Simulation summary

CoNiS2 (space group P-4m2) | rVV10 | formation energy: -0.40 eV per atom
Ni8Pt2FeMn (space group C2/m) | r2SCAN+rVV10 | formation energy: -0.18 eV per atom
Ag2Ni2AsP (space group P4mm) | PET-OMat-S (machine-learned potential) | shear modulus (Hill average): 9.31 GPa | Young's modulus (Hill average): 27.04 GPa | elastic constant C11: 123.2 GPa | elastic constant C12: 61.08 GPa | elastic constant C13: 86.05 GPa | elastic constant C33: 141.2 GPa
BaB2GeO6 (space group R-3) | HLE16 | mean electron effective mass: 1.26 electron masses
Pt2HfSe5Te (space group P3m1), -0.8% (0001) biaxial strain | HISS | calculated band gap: 0.56 eV
PdKNaH2 (space group I4mm) | PBEsol | elastic constant C44: 8.11 GPa | Poisson's ratio (Hill average): 0.264 | longitudinal speed of sound in a polycrystal: 3.234 km/s | transverse speed of sound in a polycrystal: 1.831 km/s | elastic Debye temperature: 233.3 K
MgSiO3 ilmenite, +4.5% shear deformation between [11-20] and [0001] | rigid-ion Morse (force field) | lowest optical phonon at the zone centre (negative if imaginary): 187.8 cm⁻¹
PtPd3 (space group Cmmm) | r2SCAN | lattice constant a: 5.534 Å | lattice constant b: 7.828 Å | lattice constant c: 2.775 Å | density: 14.21 g/cm³ | mean distance to the nearest neighbour: 2.767 Å
V4Zr3HfGe4 (space group I4mm) | r2SCAN+D3(BJ)-ATM | formation energy: -0.76 eV per atom
Sc2ZnO (space group R3m), cell parameters taken from MgSc2O | SevenNet-l3i5 (machine-learned potential) (remark: without LO-TO splitting) | highest zone-center phonon frequency: 479 cm⁻¹
CuSiSbS (space group R3m) | PET-OMAD-S (machine-learned potential) | volume: 21.3 Å³ per atom
Ga2CaSr3 (space group P4/mmm) | r2SCAN | formation energy: -0.28 eV per atom
HfZrRu2Sb2 (space group P-4m2), -1.2% uniaxial strain along [110] | PBEsol | density of states within about 0.2 eV of the Fermi level: 1.301 states/eV per atom | energy relative to the unstrained cell: 1.447 meV/atom | uniaxial stress, positive in tension: -1.943 GPa
VMgO3 (space group Cmcm), +0.8% (100) biaxial strain | PBEsol+U | net magnetic moment: 0.20 μB per atom
Ga2In2As3Sb (space group P3m1), P = 2 GPa | r2SCAN | lattice constant a: 4.178 Å | lattice constant c: 13.93 Å | density: 5.644 g/cm³ | mean distance to the nearest neighbour: 2.529 Å | shortest distance from In to its first shell of neighbours: 2.588 Å | longest distance from In to its first shell of neighbours: 2.785 Å
TaNbMn2 (space group P4/mmm) | BEEF-vdW (remark: without LO-TO splitting) | highest zone-center phonon frequency: 290 cm⁻¹
Ir2Fe (space group P-3m1) | r2SCAN | lattice constant a: 2.699 Å | lattice constant c: 6.472 Å | density: 17.91 g/cm³ | mean distance to the nearest neighbour: 2.609 Å | mean distance from Fe to its 12 nearest neighbours: 2.654 Å
SnZn2Se4 (space group I-4), P = 6 GPa | r2SCAN | static dielectric constant: 10.4
Co5Ru (space group Cmmm) | r2SCAN | formation energy: 0.06 eV per atom
Ba4O3 (space group P-43m), +3.6% (111) biaxial strain | PBEsol (remark: doubtful: the gap is so narrow that the bands may be crossed or inverted) | calculated band gap: 0.10 eV
SnMg2SiN4 (space group I-42m), uniaxial [100] strain of -1.5% | r2SCAN | calculated smallest direct gap: 2.358 eV
IrCdRbBr4Cl2 (space group C2) | ωB97X | calculated smallest direct gap: 8.384 eV
SnSe (space group P3m1), -2.4% (0001) biaxial strain | LDA | density of states within about 0.2 eV of the Fermi level: 0.074 states/eV per atom
GaAl4Sb2N3 (space group C2) | rSCAN | calculated band gap: 0.00 eV